Calculated properties

SiH2(NH2)-H cluster (H-rich nitride or polysilazane model) with its Si-H bond oxidized by HO2⁻ in water, stepwise oxidative pathway, 1 M etchant, 3 added explicit waters by DLPNO-CCSD(T)/CBS//B3LYP-D4 plus ωB97M-V/SMD solvation (remark: this method missed its lab check; the change with temperature is unreliable; probably overstates the barrier, as another protonated group would leave first) => log10 of the Eyring rate per bond in s⁻¹ (80 °C, 1 mol/L of etchant) 3.8
gaseous Cr(CO)4(NH3)⁻, doublet, anion of: amminetetracarbonylchromium by ωB97X-D3(BJ) => zero-point energy 1.930 eV
P substitution for Si at the Si-terminated CoSi2(111) ∥ N-terminated wurtzite AlN(000-1) CSL interface, solute coverage 1 atom per 1.10 nm², 9:13 coincidence cell, 13.9° rotation, AlN strained 0.7% and 0.7% by DFT (r2SCAN) (remark: not checked against measurements; an idealized interface, with no sites tried inside the AlN; the conductor would break within itself first) => free-surface segregation energy from a substitutional site in bulk CoSi2 (negative if bound) (solute on the CoSi2 fracture surface) -0.91 eV
180° ferroelectric domain wall lying in the (10-10) plane of wurtzite CuI, zigzag domain wall with the IDB* atomic structure by HSE06 on r2SCAN+rVV10 geometries (remark: not checked against measurements; the functionals may have ended in unlike forms of the wall; a lower form on the path isn't counted) => wall energy 126.4 mJ/m²
SnF4(001), reaction Sn* + 4 F* + 2 HI(g) → Sn vacancy + SnF2I2(g) + 2 HF(g) at a top Sn atom (originally bonded to 6 F), 1.65 nm² supercell by rev-vdW-DF2//r2SCAN+rVV10 (remark: r2SCAN+rVV10 missed its lab check on which materials etch) => overall reaction energy per atom removed 1.87 eV
wurtzite ZnO, pair made of sodium replacing zinc and an oxygen-site vacancy, net magnetization 1 μB (q = 0), 0 μB (q = -1) by hybrid DFT (HSE06) (remark: one charge is never the lowest (negative U); such energies were too low in their lab check) => vertical photoionization energy (electron release from charge -1) 1.64 eV, vertical emission energy if radiative (hole capture at charge -1) 0.90 eV
MFM capacitor at 0 V (ferroelectric: Pca21 Hf0.5Zr0.5O2 (111), both electrodes: Ir (111)), 6 cation planes thick, ordered alloy, fcc Ir strained to fit the film, abrupt single-domain model, polarization counted from cubic fluorite, with 1/2 O added for each outermost cation at its top interface, at the top electrode by PBEsol with a finer k-mesh on r2SCAN+rVV10 geometries (remark: the same calculation in r2SCAN+rVV10 missed its lab check; includes any change in the interface's bonding) => change in the electron barrier on polarization switching (pointing away from the electrode minus toward it) 0.24 eV
tetragonal GeO2, barium replacing germanium by r2SCAN with HSE06 band edges (remark: a further charge may be stable) => highest stable charge 0.00 e, lowest stable charge -2 e
amorphous In-Ga mixed oxide with a molar In-to-Ga ratio of 1:2, O atom (bonded to 1 In and 3 Ga; 3.88 Å from the defect) at interstitial H (charge -1; as H on metal; nearest metals In at 1.8 Å, Ga at 1.9 Å, Ga at 2.6 Å, In at 2.7 Å and Ga at 3.2 Å) by DFT (r2SCAN) (remark: not checked against measurements; a learned potential made the glass; usually not the lowest form at this charge; without the cell's charged background, about 0.2 eV higher per unit of positive charge; with the core hole its sign may differ) => initial-state O 1s binding-energy shift (relative to its element's mean in the defect-free film) 0.85 eV, initial-state O 1s binding-energy shift (relative to the same atom without the defect) -0.21 eV
Re(0001) (clean surface), ordered monolayer of the thiol C6H6S (R-SH → RS* + ½ H2, R = phenyl), 4.36 × 10¹⁴ molecules/cm², 2 per cell by rev-vdW-DF2 (remark: this kind of calculation missed its lab check) => monolayer thickness (from the uncoated surface's top atom to the molecules', not counting H) 5.9 Å
antipolar orthorhombic Pbca HfO2 with a lutetium cation fraction of 6.25% and a compensating oxygen-vacancy concentration of 1.56% of O sites, epitaxial constraint: polar phase (111), biaxial strain 0%, orientation of lowest energy for this phase, 1 SQS, Hf30Lu2O63 by HSE06 on r2SCAN+rVV10 geometries (remark: not checked against measurements) => theoretical band gap (counting any defect levels) 5.08 eV
AlI3 on the Al-terminated (110) surface of Al3Ti precovered with 6.4 I/nm², supercell area of 1.4 nm² by optB88-vdW//rev-vdW-DF2 (remark: the same calculation in rev-vdW-DF2 missed its lab check on clean surfaces; the layer rearranges into a higher form than its reference, and a lower one may exist; an adsorbed state may be short-lived; it may split as it lands; the layer has a lower arrangement that the search missed) => adsorption energy (negative if bound) 0.87 eV, change in adsorption energy from the clean surface (positive if weaker) 3.25 eV
bare Si(100) slab with p(2×2) dimer buckling, surface Si atom (bonded to 3 Si, and to N of the adsorbate; 0.2 Å below the adsorbate-free surface's top heavy atom) beside reacted Ta(NtBu)(NEt2)3 (split into C12H29N3Ta (on Si) and C4H10N (on Si)), adsorbate coverage of 0.42 per nm² by PBEsol ΔSCF on r2SCAN+rVV10 geometries (remark: its lab check passed, but had no case like this; other products may be lower) => core-level Si 2p3/2 binding energy (from the vacuum level of the adsorbate-free surface, calibrated to one measured line) 104.46 eV, core-level Si 2p3/2 binding-energy shift (relative to the substrate's own line) 0.12 eV
Si vacancy near the SiO2/Si0.75Ge0.25(001) interface (Si0.75Ge0.25 strained to Si), Si0.75Ge0.25 side of interface 1, d = 3.5 Å, NN = 1 Ge + 3 Si by DFT (r2SCAN) (remark: one site in one model; one charge is only metastable; the defect moves or rebonds away from this site; a nearby site is lower; a lower state of another sort isn't counted; includes a wider rearrangement of the stack; the same calculation in HSE06 missed its lab check) => transition level above valence band of Si0.75Ge0.25 (+2/0) -0.28 eV
ordered Hf0.5Zr0.5O2 [Pc, monoclinic], pair made of aluminum replacing zirconium and titanium replacing hafnium, polar orthorhombic phase, Hf and Zr in alternate (001) planes, charge 0, spin 1/2, about C1 symmetry, nucleus: Zr with 7 O at 2.03 to 2.30 Å, 3.69 Å from the atom with the most spin by hybrid DFT (HSE06) (remark: a lower, rearranged state exists; the isotropic part lacks core polarization) => axial ⁹¹Zr hyperfine coupling b (A∥ = a + 2b) 0.13 MHz
Pd diffusion along the (10-11)[1-210] symmetric tilt grain boundary in hcp Ru by DFT (PBEsol) (remark: the same calculation in r2SCAN missed its lab check) => energy of the substitutional Pd above the most stable state of Pd there 0.00 eV, energy of the pair of substitutional Pd and a vacancy on Ru sites above the most stable state of Pd there 1.84 eV
perovskite-type BaZrO3 co-doped on the Zr sublattice with 1 Mg and 1 W per 8 formula units, lowest in energy of the arrangements tried, relaxed to σij = 0, C2/m space group by r2SCAN+rVV10 (remark: not checked against measurements; its symmetry isn't settled) => mean bond length of Ba 2.939 Å, shortest bond of Ba 2.851 Å, effective coordination number of Ba 11.8, largest displacement of Ba from its ideal site 0.11 Å, mean bond length of Zr 2.091 Å, shortest bond of Zr 2.056 Å
reactant complex of the gas-phase ligand exchange SiH2Cl2 + Si(CH3)3(N(CH3)2) → SiHCl2N(CH3)2 + SiH(CH3)3, spin multiplicity 1 by PW6B95-D3(BJ)//ωB97X-D3(BJ) (remark: not checked against measurements) => enthalpy at 298 K relative to the separated reactants -23.2 kJ/mol
perovskite-type CaTiO3 co-doped on the Ti sublattice with 1 Zn and 2 Nb per 8 formula units, most favorable arrangement found, cell and ions relaxed, space group P1, referred to pseudo-cubic axes a ≤ b ≤ c by DFT (LDA) (remark: not checked against measurements) => lattice constant a 3.786 Å, lattice constant b 3.804 Å, lattice constant c 3.818 Å, volume per formula unit 54.95 Å³, mean bond angle at the anions that join octahedra 150.9 degrees, largest deviation of a cell angle from 90° 1.6 degrees
the reaction SiHCl3* → SiCl3* + H* on Ni/Si-terminated NiSi(111) precovered with 1.7 CH2CHCH2 per nm², 1.16 nm² cell by RPBE//rev-vdW-DF2 (remark: any barrier to entering the layer is left out) => energy of the transition state relative to the gas-phase reactant 0.70 eV
amorphous In-Ga mixed oxide with a molar In-to-Ga ratio of 1:5, O atom (bonded to 3 Ga; to 1 In and 3 Ga without the defect; 2.79 Å from the defect) at an O vacancy holding two H (charge +2; as one H on metal and a hydroxyl; the missing O was bonded to 3 Ga; nearest metals Ga at 1.8 Å, Ga at 2.1 Å, Ga at 2.1 Å, Ga at 3.1 Å and Ga at 3.6 Å) by HSE06 on r2SCAN geometries (remark: such values missed their lab check; a learned potential made the glass) => quadrupole coupling C_Q of ¹⁷O 5.76 MHz
the reaction CO2* → CO* + O* on Si-terminated ZrSi2(021) (axes c < a < b) by optB88-vdW//rev-vdW-DF2 (remark: the same calculation in rev-vdW-DF2 missed its lab check) => activation barrier from the adsorbed reactant 0.34 eV, energy of the transition state relative to the gas-phase reactant -0.46 eV
VSi2 [P6_222, hexagonal], V_Si–Br complex, Br with 5 V and 9 Si neighbors by DFT (r2SCAN) (remark: not checked against measurements; the lowest interstitial has a host atom off its site, which may take a high barrier to reach; in the undisturbed crystal it would dissolve less, bind to vacancies much more strongly and perhaps move faster) => binding energy of interstitial Br to the vacancy (positive if they attract, without zero-point energy) 6.72 eV, binding energy of interstitial Br to the vacancy (positive if they attract, with zero-point energy) 6.72 eV
intact Hf-O bond near the interface of m-HfO2(001) on amorphous SiO2, 0.3 Å into the monoclinic HfO2 from interface 1, total charge 0, reaction: Hf-O + H2S → Hf-SH + H-O by r2SCAN+rVV10 (remark: one path at one site in one model; not checked against measurements) => forward barrier 0.68 eV, reverse barrier 0.46 eV, reaction energy (final less initial state) 0.23 eV
the reaction Ti(N(CH3)2)Cl* → Ti(N(CH3)2)* + Cl* on Si/Ti-terminated C54-TiSi2(131) (axes a < b < c) by RPBE//rev-vdW-DF2 (remark: this method puts whole depositions too far uphill) => reaction energy (each species adsorbed separately) 1.04 eV
ferroelectric Pca2_1 Hf0.5Zr0.5O2(001) film sandwiched between Ru(0001) electrodes under short-circuit conditions, film thickness 8 cation planes, ordered cation arrangement, misfit strain taken up by hcp Ru, sharp interfaces, no domain walls, P measured from cubic fluorite by LDA on r2SCAN+rVV10 geometries (remark: not checked against measurements; the electrode is strained by up to 5.9%) => out-of-plane electric field in the film (negative if it opposes the polarization) 2.5 MV/cm
α-cristobalite SiO2(101) with a single-silanol density of 4.9 nm⁻², band of the symmetric C-H stretch of CH3 bonded to C (one mode per cell) at the reacting site before the step O-Ru(EtCp)* + N2H4 → O-Ru(NHNH2)* + EtCpH (earlier: Ru(EtCp)(dmpd) binds at O-H and loses dmpd as Hdmpd; dmpd = 2,4-dimethylpentadienyl), 1.6 nm² surface cell by DFT (PBEsol) (remark: such values missed their lab check in r2SCAN+rVV10; another conformer than in r2SCAN+rVV10) => harmonic wavenumber 2952 cm-1
zinc-blende AlSb, selenium replacing antimony by r2SCAN+rVV10 with HSE06 band edges (remark: spin-orbit coupling matters here, and is left out; this method missed its lab check) => transition level above valence band (+1/0) 1.56 eV, transition level below conduction band (+1/0) 0.20 eV; vs experiment: AlSb (F-43m): defect level below the conduction band 0.147 eV (for Se, donor)
(111)-oriented Ge with H surface termination, band of the antisymmetric As-H stretch of AsH2 bonded to Ge (one mode per cell) at the reacting site after the step AsH3(g) + H* → AsH2* + H2(g) (at a surface Ge atom), 1.2 nm² surface cell by r2SCAN+rVV10 (remark: not checked against measurements; the product may have lower forms) => infrared intensity (per cell, field normal to the surface) 0.0 km/mol
ferroelectric orthorhombic ZrO2 (space group Pca21) with 1.56% of the anion sites occupied by N and 1.56% by Cl, zero stress, Zr32O62NCl supercell, lowest-energy unconstrained polarization switching path found for 32 formula units by r2SCAN+rVV10 => volume per cation site (at the transition state) 34.30 Å³, theoretical band gap (at the transition state) 4.26 eV
Si(OH)3-NHSiH3 + H3PO4 reaction in water (Si–N bond breaking, silicon nitride cluster model), without additional explicit water molecules, etchant 1 mol L⁻¹, associative route by DLPNO-CCSD(T)/CBS//B3LYP-D4 plus ωB97M-V/SMD solvation (remark: this method missed its lab check) => Gibbs energy of the reactant complex relative to the separated reactants (25 °C) 21.0 kJ/mol, Gibbs energy of the first transition state relative to the separated reactants (Si-O forms, 25 °C) 34.8 kJ/mol, Gibbs energy of the intermediate relative to the separated reactants (adduct, 25 °C) -5.2 kJ/mol, Gibbs energy of the second transition state relative to the separated reactants (Si-N breaks, 25 °C) 7.6 kJ/mol, Gibbs energy of the product complex relative to the separated reactants (25 °C) -43.7 kJ/mol
bixbyite In2O3, mercury replacing indium, charge 0, spin 1/2, on the In site with 6 O at a mean 2.19 Å, about C2 symmetry, nucleus: O with 1 Hg at 2.13 Å and 3 In at 2.19 to 2.23 Å, with the most spin, mean of 2 alike by hybrid DFT (HSE06) => net p spin on the atom (in its PAW sphere) 0.189 electrons